With r²SCAN+rVV10, we obtain for AgICl in C2/m a T_lum (film thickness 10 nm) of 70 %.
With r²SCAN with HSE06 band edges, we obtain for a F antisite on the O site in Mg2(SeO3)F2 in Pnma (site 4c at 0.16 0.25 0.1, in the growth that favours it most) a defect formation energy ΔHD,q (q = 0, EF = EV) of 1.22 eV.
With r²SCAN, we obtain for the 197Au Mössbauer spectrum of Y3Au2Ge4 in C2/m an Au quadrupole splitting of 2.21 mm/s, a gold electric field gradient (Vzz) of 20.8 ×10²¹ V/m² and a η of the EFG at Au of 0.11.
With r²SCAN, we obtain for the 197Au Mössbauer spectrum of NbVAu in Fmm2 an Au quadrupole splitting of -1.75 mm/s, a gold electric field gradient (Vzz) of -14.8 ×10²¹ V/m² and a η of the EFG at Au of 0.85.
Calculations on MgInBi in F-43m with r²SCAN+rVV10 yield a density of states at the Fermi energy including spin-orbit interaction of 0.04 per eV per atom.
With r²SCAN, we obtain for LuOsB2 in Pnma a magnitude of CQ(Os) of 352 MHz, a highest nuclear quadrupole resonance frequency of osmium of 189 MHz and a boron electric field gradient (Vzz) of 0.41 ×10²¹ V/m².
With r²SCAN, we obtain for La5Zn2Al in I4/mcm a magnitude of CQ(Al) of 0.270 MHz and a highest nuclear quadrupole resonance frequency of aluminum of 0.081 MHz.
With r²SCAN, we obtain for Ba2AuZn3Ga4 in P-4m2 a magnitude of CQ(Au) of 67.8 MHz and a highest nuclear quadrupole resonance frequency of gold of 33.9 MHz.
Calculations on Mn2FeN2 in I4/mmm with r²SCAN yield a distance to the convex hull of 6 meV atom⁻¹, an electronic DOS g(EF) of 0.21 per eV per atom and a bare Sommerfeld coefficient of 2.50 mJ/(mol K²).
With r²SCAN + SOC, we obtain for rhombohedral Bi2Te3 in R-3m (remark: The undoped crystal's own electrons and holes change the coefficient by 10 μV/K or more up to 10¹⁹ per cm³ at 300 K, up to 10²⁰ at 600 K and up to 10²⁰ at 900 K, and the second set's often at heavier doping and lower temperature too. Those values hang on the gap, and on giving electrons and holes the same relaxation time. r2SCAN usually makes a gap too narrow. HSE06 gives these bands a gap of 0.09 eV) an undoped Seebeck coefficient at 900 K of 13 μV/K.
With HSE06 + SOC, we obtain for holes in Sb2AsS2 in C2/m a peak relaxation-time-normalized power factor at 600 K with S at least 100 μV K⁻¹ in absolute value of 6.6 ×10¹⁰ W/(m K² s).
With r²SCAN shifted to the HSE06 gap, we obtain for TlBa3IrO6 in R-3c a coefficient of direct absorption for 589 nm light of 26 per μm.
Calculations on Pd8AuBi2 in Imm2 with r²SCAN yield a gold electric field gradient (Vzz) of -7.53 ×10²¹ V/m², a η of the EFG at Au of 0.81, a magnitude of CQ(Au) of 99.5 MHz and a highest nuclear quadrupole resonance frequency of gold of 54.9 MHz.
With r²SCAN + SOC, we obtain for Gd2O2Se (gadolinium oxyselenide) in P-3m1 a MAE per unit volume of 0.044 MJ/m³ and a magnetocrystalline anisotropy (MCA) of 0.012 meV per magnetic atom.
Calculations on Li5CrO4 in P2/m with r²SCAN + SOC yield a Cr orbital magnetic moment (spin quantization axis along [1 0 −0.87]) of -0.024 Bohr magnetons and a Cr orbital magnetic moment (spin quantization axis along [0.97 0 1]) of -0.024 Bohr magnetons.
Calculations on LiMn(SO4)(OH) in P21/c with r²SCAN + SOC yield an orbital magnetic moment of manganese with spins along the b axis of 0.002 Bohr magnetons and a Mn orbital magnetic moment (spin quantization axis along [1 0 0.69]) of 0.002 Bohr magnetons.